DFT results

Q: What does PBE+D3(BJ) give for a two-dimensional (2D) nanosheet of WS2 (180°-twisted bilayer with S in the hollow position)?
A: The ionisation energy is 5.28 eV.

Task: estimate the r²SCAN+rVV10 result for a two-dimensional (2D) nanosheet of ScSbTe3 (double layer, interlayer rotation 180°, Te–Te eclipsed across the interface) (remark: doubtful).
Answer: ionisation energy 3.59 eV

Q: What does rev-vdW-DF2 give for a two-dimensional (2D) nanosheet of BP (two stacked monolayers, same orientation, boron over hollow sites) (remark: doubtful)?
A: The ionisation energy is 5.21 eV.

Task: estimate the HSEsol result for a sheet of SbGaSe2S (remark: doubtful).
Answer: ionisation energy 5.80 eV

Q: What does DFT-HSE06 give for a two-dimensional (2D) nanosheet of WSSe (bilayer, 0° twist, S atop Se) (remark: doubtful)?
A: The ionisation energy is 4.82 eV.

Q: What does PBE+D3(BJ) give for a two-dimensional (2D) nanosheet of BiSbTe3 (2L, θ = 180°, Te atop Sb)?
A: The ionisation energy is 4.79 eV.

Task: estimate the DFT-PBE result for a sheet of ZrSSe.
Answer: ionisation energy 5.72 eV

Q: What does PBE+D3(BJ) give for a two-dimensional (2D) nanosheet of WSTe (2L, θ = 180°, S atop W) (remark: doubtful)?
A: The ionisation energy is 3.13 eV.